When the (001) surface of RuO2 (P42/mnm) (10.8 Å film) is calculated with r2SCAN, the density of states within about 0.2 eV of the Fermi energy is 0.417 states/eV per atom.
We ran PBEsol on the (110) surface of BaMg2Tl (Fm-3m) (8.1 Å film) (remark: doubtful) and found that its density of states within about 0.2 eV of the Fermi energy is 0.649 states/eV per atom.
We ran PBEsol on the (001) surface of SnSTe (F-43m) (5.6 Å film) and found that its density of states within about 0.2 eV of the Fermi energy is 0.381 states/eV per atom.
When the (11-20) surface of Pb2CGe (R3m) (9.9 Å film) is calculated with LDA (remark: doubtful), the density of states within about 0.2 eV of the Fermi energy is 0.410 states/eV per atom.
We ran r2SCAN on a (001) slab of WMo$_2$ (~13 Å slab cut parallel to {110} of the cubic parent structure, with Ru occupying the outermost Mo sites) and found that its density of states within about 0.2 eV of the Fermi energy is 1.060 states/eV per atom.
When TiIrSi$_2$ (Pmn2$_1$) is calculated with PBE, the density of states within about 0.2 eV of the Fermi energy is 0.532 states/eV per atom.
We ran LDA (VWN) on the L12 MnPt$_3$(111) surface (4.5 Å thick) (remark: doubtful) and found that its density of states within about 0.2 eV of the Fermi energy is 1.204 states/eV per atom.
When Ti$_3$NbN$_4$ (R-3m) is calculated with LDA, the density of states within about 0.2 eV of the Fermi energy is 0.422 states/eV per atom.
When the Pd$_2$Ni$_3$(100) surface (C2/m) (3.7 Å thick) is calculated with r2SCAN, the density of states within about 0.2 eV of the Fermi energy is 0.991 states/eV per atom, the electron spin polarization in an energy window around E$_F$ is -71.76 % and the maximum spin magnetic moment on a single atom is 1.047 Bohr magnetons.
We ran LDA on an isolated sheet of 2H-TaS$_2$ (N = 5 layers) and found that its density of states within about 0.2 eV of the Fermi energy is 0.757 states/eV per atom.
We ran LDA on RuCoAl$_2$ (P4/mmm) and found that its density of states within about 0.2 eV of the Fermi energy is 0.598 states/eV per atom and its average Fermi velocity is 3.771 10⁵ m/s.
When B1 ScP is calculated with SCAN, the density of states within about 0.2 eV of the Fermi energy is 0.102 states/eV per atom.
We ran rVV10 on the CoB(100) surface (Pnma) (7.6 Å thick) and found that its density of states within about 0.2 eV of the Fermi energy is 0.711 states/eV per atom.
When the D03 Mg$_3$La(110) surface (5.3 Å thick) is calculated with r2SCAN, the density of states within about 0.2 eV of the Fermi energy is 0.776 states/eV per atom.
We ran r2SCAN on the AgCu$_6$(001) surface (C2/m) (5.7 Å thick) and found that its density of states within about 0.2 eV of the Fermi energy is 0.305 states/eV per atom.
We ran PBE on TiN and found that its density of states within about 0.2 eV of the Fermi energy is 0.423 states/eV per atom and its average Fermi velocity is 7.045 10⁵ m/s.